Computed values

Q: What does DFT-HSE06 give for tetragonal Sr2ScHO3 (P4/nmm)?
A: The computed band gap is 4.8 eV.

Q: What does DFT-HSE06 give for CaTiSiO5 (C2/c)?
A: The computed band gap is 4.7 eV.

Task: estimate the DFT-HSE06 result for monoclinic C26H20CoN10S2 (C2/m).
Answer: computed band gap 3.6 eV

Q: What does DFT-r2SCAN give for rhombohedral MnCo3Sb12 (R-3)?
A: The computed band gap is 0.0 eV.